Simulation summary

triclinic BaGa2GeS6 [P1], neutral point defect V_S by r²SCAN with the RPA's correction => RPA-corrected sulfur vacancy formation energy 1.96 eV
cubic Pd6Ag2S [Fm-3m], neutral point defect V_S by r²SCAN with the RPA's correction => RPA-corrected sulfur vacancy formation energy 1.80 eV